Calculated properties

According to r2SCAN, the hexagonal TiCrAs (11-21) surface (P-62m) (top layer 2 As, then 2 Ti and, on the other side, top layer CrAs, then Ti) has an average surface energy of the two slab faces of 1.35 J/m^2 and a mean surface stress (f_xx + f_yy)/2 (tension positive) of 1.3 N/m.

According to r2SCAN, the orthorhombic Nb6Sn5 (011) surface (Immm) (top layer Nb, then Sn and, on the other side, top layer 2 Sn, then 2 Nb) has an average surface energy of the two slab faces of 1.57 J/m^2 and a mean surface stress (f_xx + f_yy)/2 (tension positive) of 2.3 N/m.

According to r2SCAN, the (001) surface of CuGa2S4 (P-42m) (ending in Cu over 2 S and, on the other side, ending in 2 S over 2 Ga) has an average surface energy of the two slab faces of 0.39 J/m^2 and a mean surface stress (f_xx + f_yy)/2 (tension positive) of -0.2 N/m.

At the r2SCAN level, the cubic Sc6Ga2O (100) surface (Fm-3m) (top layer Sc2Ga2, then Sc4O and, on the other side, top layer Sc4O, then Sc2Ga2) shows an average surface energy of the two slab faces of 1.24 J/m^2 and a mean surface stress (f_xx + f_yy)/2 (tension positive) of 1.9 N/m.

At the r2SCAN level, the orthorhombic TaMo3B2C2 (001) surface (Amm2) (top layer C, then Mo and, on the other side, top layer C, then Ta) shows an average surface energy of the two slab faces of 2.09 J/m^2 and a mean surface stress (f_xx + f_yy)/2 (tension positive) of 5.4 N/m.

At the r2SCAN level, the orthorhombic Ti3GaC (021) surface (Cmcm) (top layer half a plane of Ti, then Ga and, on the other side, top layer half a plane of Ti, then C) shows an average surface energy of the two slab faces of 2.39 J/m^2 and a mean surface stress (f_xx + f_yy)/2 (tension positive) of 1.7 N/m.

At the r2SCAN level, the hexagonal CaCdSn (10-10) surface (P-62m) (top layer half a plane of Cd, then Sn and, on the other side, top layer half a plane of Cd, then CaCdSn) shows an average surface energy of the two slab faces of 0.89 J/m^2 and a mean surface stress (f_xx + f_yy)/2 (tension positive) of 0.5 N/m.

At the r2SCAN level, the rhombohedral Hf2MnFe3 (0001) surface (R-3m) (top layer half a plane of Hf, then Mn and, on the other side, top layer half a plane of Hf, then 3 Fe) shows an average surface energy of the two slab faces of 2.62 J/m^2 and a mean surface stress (f_xx + f_yy)/2 (tension positive) of 1.5 N/m.